Calculated properties

With r2SCAN+rVV10, we obtain for the etch step (*Ge)GeH2Cl → *GeH + GeHCl(g) (GeHCl leaving) on Ge(111) with a monolayer of H (one on each outermost Ge atom) (periodic slab with a lateral area of 1.25 nm²) (remark: this method missed its lab check on barriers; the products lie above the transition state; the saddle covers only part of the step) an activation energy of 1.53 eV and an overall activation barrier including desorption (largest uphill energy difference from any state to a later one) of 1.82 eV.
With ωB97M-V//r2SCAN+rVV10, we obtain for the reaction O-Cu(acac)* + H2O → O-Cu(OH)* + Hacac (co-reactant's ligand exchange; following O-H* + Cu(acac)2 → O-Cu(acac)* + Hacac; the grafted Cu is bonded to one O of the surface) on α-cristobalite SiO2(101) with 4.9 single Si-OH groups per nm² (1.63 nm² slab cell) (remark: r2SCAN+rVV10 missed its lab check on barriers; a higher saddle may lie on the way; the saddle may be that of another motion) a ΔE‡ (from the adsorbed state) of 1.25 eV, an energy of the transition state above the separated reactants of 0.30 eV, a reverse barrier from the adsorbed products of 0.07 eV and an overall barrier height, largest energy difference between any state and a later, higher one, counting desorption of 2.00 eV.
Calculations on the reaction CH3* + H* → CH4(g) (recombinative desorption) at the two atoms of the upper terrace's last dimer (Si-CH3 and Si-H) on otherwise H-covered Si(001)-2×1 with rebonded SB steps (4.73 nm² cell) with RPBE//r2SCAN+rVV10 (remark: r2SCAN+rVV10 missed its lab check on barriers; a bare dimer is flat rather than buckled in some state) yield an activation energy of 2.71 eV and a reverse barrier from the adsorbed products of 1.19 eV.
Calculations on the etch step (*N)2(*NH)Sn(NH2) + HCl(g) → (*N)2(*NH)SnCl + NH3(g) (HCl replacing NH2; Sn in place of the reacting Si atom) on β-Si3N4(0001) (NH2: 6.0 nm⁻², NH: 6.0 nm⁻²) (periodic slab with a lateral area of 1.50 nm²) with RPBE//r2SCAN+rVV10 (remark: r2SCAN+rVV10 missed its lab check on barriers; a higher saddle may lie on the way; the saddle covers only a later part of the step) yield an activation energy relative to the start of the reaction path of 0.13 eV and a ΔETS vs. isolated reactants of -0.32 eV.
Calculations on the etch step (*GeH)(*Si)2SiH + Cl2(g) → (*Si)2SiHCl + *GeHCl (Cl2 breaking the Si-Ge dimer bond) on (100) surface of Si0.5Ge0.5 in the 2×1 reconstruction with one H at each end of every dimer (Si site with initial bond lengths Si–H 1.49 Å, Si–Si 2.35 and 2.36 Å, Si–Ge 2.46 Å, cleavage of the 2.46 Å bond, 1.22 nm² surface cell) with rev-vdW-DF2//r2SCAN+rVV10 (remark: r2SCAN+rVV10 missed its lab check on barriers; a lower path may exist; for an etchant aimed at that atom, though a free one may go elsewhere; one random arrangement of the alloy) yield a barrier height ΔE‡ above the adsorbed pre-reaction complex of 0.21 eV, a ΔETS vs. isolated reactants of -0.07 eV and an Ea,overall (largest value of later-state energy minus earlier-state energy) of 0.21 eV.
With ωB97M-V//r2SCAN+rVV10, we obtain for the ligand transfer F* + SiBr4 → Br* + SiFBr3, which hands Br to a top Al atom (originally bonded to 2 O and 2 F) on α-Al2O3(0001) slab with a fluorinated surface holding 10.2 F per nm² (lateral cell area of 1.37 nm²) (remark: r2SCAN+rVV10 missed its lab check on barriers; the starting site has a lower form) a barrier height measured from the adsorbed state of 0.57 eV, a ΔETS (relative to the separated reactants) of 0.14 eV, a reverse barrier from the adsorbed products of 1.08 eV and a maximum energy climb along the path through desorption, from any state to a later one of 0.57 eV.